First-principles data

Formula, Space group, Case, Method, Remark, Substitutional energy [eV]
MgZnO2, "P3m1, No. 156", "Cu at the Zn position, 1 in 9", RPBE, doubtful: it includes the strain energy of another functional's geometry, 2.81
C15 HfNi2, "Fd-3m, No. 227", "Co at the Ni position, 1 in 16", vdW-DF-cx, doubtful: it includes the strain energy of another functional's geometry, 0.11
Hf3TiN4, "Pm-3m, No. 221", "O at the N position (next to 4 Hf and 2 Ti), 1 in 16", MACE-MPA-0 (machine-learned potential), -, -1.59
TaSSe, "P3m1, No. 156", "As at the Se position (site 4 of 4), 1 in 12", PBE+D3(BJ), -, 1.62
PtSTe, "P-3m1, No. 164", "Bi at the Te position, 1 in 8", RPBE, doubtful: it includes the strain energy of another functional's geometry, 0.11
ReNCl4, "I4, No. 79", "Mo at the Re position, 1 in 4", PET-OMat-S (machine-learned potential), doubtful: it includes the strain energy of another functional's geometry, -0.20
ScTiN2, "P4/mmm, No. 123", "Al at the Sc position, 1 in 8", PBEsol, -, 1.81
TiNbRu4Al2, R-3m, "Hf substituting for Nb, 1 in 4", PBE, doubtful: it includes the strain energy of another functional's geometry, -0.15